clean GaAs(110) surface, surface As atom (bonded to 3 Ga, and to Zn of the adsorbate; 0.2 Å below the adsorbate-free surface's top heavy atom) beside reacted ZnEt2 (split into C2H5Zn (on As) and C2H5 (on Ga)), coverage 0.74 × 10¹⁴ cm⁻² / HSE06 ΔSCF on r²SCAN+rVV10 geometries (remark: its lab check passed, but had no case like this; its calibration, in a metal, may not carry over; other products may be lower) / core-level As 3d5/2 binding energy (from the vacuum level of the adsorbate-free surface, calibrated to one measured line): 45.82 eV
wurtzite GaN with Y on 8.33% of the cation sites, (0001) film at +1% biaxial strain, one quasi-random Ga44Y4N48 cell, uniform polarization reversal through the layered hexagonal structure / r²SCAN+rVV10 / spontaneous polarization (half the charge switched along c): 123.0 μC/cm² / mean travel of the anions relative to the cations: 1.216 Å / effective charge of an anion over its travel: -3.01 e
F atom elimination from RuF2Cl2 upon gas-phase electron capture to leave the RuFCl2⁻ anion / r²SCAN-D4//ωB97X-D3(BJ) (remark: not checked against measurements; a ground state's spin is unsure) / thermochemical threshold energy at 0 K: 0.27 eV
loss of one H atom from adsorbed IrH(CO)$_{4}$ to the Ir(111) surface, leaving Ir(CO)$_{4}$* and H* / r²SCAN+rVV10//rev-vdW-DF2 (remark: the same calculation in rev-vdW-DF2 missed its lab check; it probably has a faster way to split; only an estimate, as no saddle converged; a reactant or product has no intact minimum) / energy of the transition state relative to the gas-phase reactant: -3.82 eV
Pd6/W(110), lowest total energy among the structures sampled, no cluster-surface reaction / r²SCAN+rVV10 (remark: this method missed its lab check) / binding energy per atom against isolated adatoms (positive if bound): 0.13 eV / energy to detach one atom as an isolated adatom: 0.18 eV / binding energy per atom against free atoms (positive if bound): 5.17 eV / energy to split into adsorbed clusters of 4 and 2 atoms: 0.28 eV / energy to split into adsorbed clusters of 3 and 3 atoms: 0.28 eV
N_O defect in amorphous InGaZnO$_{4}$ with a low mass density of 4.75 g cm⁻³, in place of an O atom that was bonded to Ga at 1.83 and 1.85 Å and Zn at 1.90 Å, Fermi level at the bottom of the conduction band, with 1/2 N$_{2}$ and 1/2 O$_{2}$ as references / r²SCAN (remark: a learned potential made the glass; not checked against measurements, and a related check on crystals missed; one site in one model; includes a lasting rearrangement of the glass) / formation energy (charge +1): 5.91 eV
amorphous SiO2 with 4.1 OH per nm², reaction O-[C6H15Si]* + HfCl4 → O-HfCl3* + [C6H15Si]Cl at a full inhibitor layer of butyl(dimethylamino)dimethylsilane (bound by SiMe2(nBu)(NMe2) + H* → SiC6H15* + C2H7N; 2.1 per nm²), 1.45 nm² cell, gas at 10 Pa / transition-state theory on HSE06-D3(BJ)//r²SCAN+rVV10 (remark: not checked against measurements; one patch of a glass that a learned potential made; the slab has a lower form; with estimated vibrations) / log10 of the net rate per site in s⁻¹, ignoring competing reactions (150 °C): -15.0 / log10 of the net rate per site in s⁻¹, ignoring competing reactions (250 °C): -12.2 / log10 of the net rate per site in s⁻¹, ignoring competing reactions (350 °C): -10.3
ceria (CeO$_{2}$), Al$_\text{Ce}$, Δμ$_{i}$ = 0 for all elements, relative to the elemental phases / HSE06 (remark: a hybrid suits this metal reservoir poorly; not checked against measurements) / formation energy with Fermi level in mid gap: 6.06 eV / most stable charge with Fermi level in mid gap: -1 e / formation energy with Fermi level at valence band top (charge +3): 2.11 eV / formation energy with Fermi level at valence band top (charge +2): 3.02 eV / formation energy with Fermi level at valence band top (charge +1): 4.35 eV / formation energy with Fermi level at valence band top (charge -1): 7.88 eV
Si0.5Ge0.5(100)-(2×1), with one H on each dimer atom, etch step (*Ge)2(*GeH)Si(OH) + H2O(g) + H2O(g) → (*Ge)2Si(OH)2 + *GeH2 + H2O(g) (H2O breaking the Si-Ge dimer bond, with a second H2O as the proton's relay), at the Si that starts bonded to O at 1.66, Ge at 2.39, Ge at 2.39 and Ge at 2.46 Å, whose 2.46 Å bond breaks, 1.22 nm² cell / HSE06-D3(BJ)//r²SCAN+rVV10 (remark: its k-points omit Γ, so the gap may be too wide; one random arrangement of the alloy) / lowest unoccupied level of the slab (after the step, with any gaseous product gone, relative to vacuum): -3.08 eV
pristine C54 TiSi$_{2}$(001), Cl atom (bonded to Ti of the surface; one of 3 alike) of reacted Si2Cl6 (split into Cl2Si2 (on Si and Ti), 3 × Cl (on Ti) and Cl (on Si and Ti)), coverage 0.64 × 10¹⁴ cm⁻² / RPBE ΔSCF on r²SCAN+rVV10 geometries (remark: its lab check passed, but had no case like this; the thin slab distorts; the surface is metastable, as it has a lower form; other products may be lower) / core-level Cl 2p3/2 binding energy (from the Fermi level, calibrated to one measured line): 197.79 eV
amorphous In-Ga oxide (In:Ga = 1:5), In atom (neighbours O at 2.08, 2.10, 2.27 and 2.46 Å; H at 2.19 Å; nearest metal Ga at 2.67 Å; 1.89 Å from the defect) at an O vacancy holding one H (charge 0; as H on metal; the missing O was bonded to 1 In and 2 Ga; nearest metals In at 1.9 Å, Ga at 2.0 Å, Ga at 2.3 Å, Ga at 3.2 Å and Ga at 3.6 Å) / HSE06 on r²SCAN geometries (remark: not checked against measurements; a learned potential made the glass; this method's Ga and In couplings were 30 to 70% too small in two measured radicals; the isotropic part lacks core polarization; this form is never the stable one in HSE06) / isotropic ¹¹⁵In hyperfine coupling: 2628 MHz / principal ¹¹⁵In hyperfine value (smallest in size): 2547 MHz / principal ¹¹⁵In hyperfine value (middle in size): 2550 MHz / principal ¹¹⁵In hyperfine value (largest in size): 2786 MHz
ion-pair production in the gas phase (e + GeHI$_{2}$ → GeI$_{2}$⁺ + H⁻ + e) / PBE0-D3(BJ)//ωB97X-D3(BJ) (remark: not checked against measurements) / thermochemical threshold energy at 0 K: 9.76 eV
reaction Ru(acac)2(CO)2* → Ru(CH3C(O)CHC(CH2)O)(acac)(CO)2* + H* on Ru(0001) precovered with 7.5 H per nm², 1.59 nm² cell, acac: acetylacetonate / r²SCAN+rVV10//rev-vdW-DF2 (remark: the same calculation in rev-vdW-DF2 missed its lab check on clean surfaces' barriers; any barrier to entering the layer is left out) / energy of the transition state relative to the gas-phase reactant: -3.19 eV
β-Si$_{3}$N$_{4}$, Ga$_\text{Si}$, charge 0, spin 1/2, about Cs symmetry, nucleus: Si with 4 N at 1.68 to 1.76 Å, 3.48 Å from the atom with the most spin, mean of 2 alike / HSE06 (remark: the isotropic part lacks core polarization) / principal ²⁹Si hyperfine value (smallest in size): 3.92 MHz / principal ²⁹Si hyperfine value (middle in size): 4.97 MHz / principal ²⁹Si hyperfine value (largest in size): 5.09 MHz
zinc-blende AlP (F-43m), Sn on P's site, charge -1 / HSE06 (partly with r²SCAN force constants) + T-matrix (remark: not checked against measurements; the defect's scattering is probably a little low; a weak resonance can come from the cell's size) / resonant phonon-scattering frequency: 2.4 THz
splitting of a free SnCl$_{3}$(OAc) molecule into neutral SnCl$_{2}$(OAc) and Cl fragments / r²SCAN-D4//ωB97X-D3(BJ) (remark: not checked against measurements) / bond dissociation energy at 0 K: 3.44 eV
4H-SiC, C$_\text{Si}$–C$_\text{i}$ pair, 4H polytype, charge +1, Cs symmetry, local vibrational mode: the 5th highest of 7, mostly of atoms other than the defect's C and C, in a phonon gap / r²SCAN (remark: its lab check passed, but had no case like this) / harmonic wavenumber: 720 cm-1
amorphous Si$_{44}$N$_{62}$H$_{26}$ (a model of SiN:H at 20 at.% H concentration), one Ar atom, at the bottleneck found in one amorphous cell, encircled by 8 Si and 8 N atoms, centered 1.36 Å from the closest unperturbed network atom, Ar and H making the closest contact at 2.22 Å / rev-vdW-DF2 on r²SCAN+rVV10 geometries (remark: not checked against measurements; the glass is a bond-switching model) / barrier to permeation (highest point of the easiest path through the glass, relative to the free gas): 2.71 eV / barrier to diffusion (highest point of the easiest path through the glass, relative to the lowest site): 2.41 eV
an isolated pair of neutral Ni and Br atoms, lowest electronic state found / scalar-relativistic r²SCAN / highest occupied orbital energy (0.25 Å apart): -1.91 eV / highest occupied orbital energy (0.3 Å apart): -2.43 eV / highest occupied orbital energy (0.35 Å apart): -4.92 eV / highest occupied orbital energy (0.4 Å apart): -4.00 eV / highest occupied orbital energy (0.45 Å apart): -4.63 eV / highest occupied orbital energy (0.5 Å apart): -3.53 eV
bare, distorted (100) surface of cubic TaN, surface Ta atom (bonded to 5 N, and to F of the adsorbate; 0.5 Å below the adsorbate-free surface's top heavy atom; one of 2 alike) beside reacted XeF2 (split into Xe (on Ta) and 2 × F (on Ta)), coverage 0.65 × 10¹⁴ cm⁻² / PBEsol ΔSCF on r²SCAN+rVV10 geometries (remark: its lab check passed, but had no case like this; the thin slab distorts; the surface is metastable, as it has a lower form; the slab is probably too thin, so it may be 0.4 eV off; its calibration, in a metal, may not carry over; other products may be lower) / core-level Ta 4f7/2 binding energy (from the Fermi level, calibrated to one measured line): 24.10 eV
a regular Hf-O bond near the interface of monoclinic HfO2(001) on amorphous SiO2, 0.3 Å into the monoclinic HfO2 from interface 1, total charge 0, reaction: Hf-O + H2 → Hf-H + H-O / RPBE (remark: one path at one site in one model; not checked against measurements) / forward barrier: 1.68 eV / reverse barrier: 0.60 eV / reaction energy (final less initial state): 1.08 eV
gas-phase dissociation TaCl3(OMe)⁻ → TaCl3⁻ + OCH3 / ωB97M-V//ωB97X-D3(BJ) (remark: not checked against measurements; spin-contaminated; a ground state's spin is unsure) / dissociation energy at 0 K: 4.76 eV
organosilicate glass (SiCOH) with CH3/Si = 2/3 (Si$_{27}$C$_{18}$O$_{45}$H$_{54}$ model), reaction Si-O + HF → Si-F + H-O of one molecule with one Si-O bond, transition state for one representative 1.63 Å bond, attacked Si coordinated to 3 O and 1 C, leaving O coordinated to 2 Si at 148° to that bond / r²SCAN+rVV10 (remark: the glass is a bond-switching model; the highest of 2 saddles) / Bader charge of the attacked Si: 3.15 e / Bader charge of the leaving O: -1.56 e / Bader charge of the molecule's F: -0.82 e / Bader charge of the transferred H: 0.69 e
gas-phase dissociative electron attachment e⁻ + GaMeI2 → GaI2⁻ + CH3 / CCSD(T)//ωB97X-D3(BJ) (remark: not checked against measurements) / thermochemical threshold energy at 0 K: -0.18 eV